{"formula": "vacancy-ordered double perovskite Cs2ZrCl6", "case": "neutral point defect V_Zr, 36-atom simulation cell, with respect to the elemental phases", "xc": "optB88-vdW", "remark": "doubtful: it includes the strain energy of another functional's geometry", "ΔEf [eV]": 12.69}